Computed values

r²SCAN predicts that Li2BiO5I in No. 58 has a calculated band-gap energy of 3.01 eV.
r²SCAN gives FeRu3 intermetallic in No. 187 a calculated band-gap energy of 0.00 eV.
r²SCAN+rVV10 gives TiC2O6 in No. 14 a calculated band-gap energy of 2.34 eV.
r²SCAN+U predicts that the iron zirconium oxide FeZrO4 in No. 13 has a calculated band-gap energy of 0.85 eV.
r²SCAN+rVV10 predicts that the tin niobium selenide SnNbSe4 in No. 10 has a calculated band-gap energy of 0.00 eV.
r²SCAN+rVV10 gives SnCu2PS4F in No. 4 a calculated band-gap energy of 1.76 eV.
r²SCAN+rVV10 predicts that In4As2S3 in No. 1 has a calculated band-gap energy of 0.00 eV.
HSE06 predicts that C6H4N6Se2 in No. 2 has a calculated band-gap energy of 0.00 eV.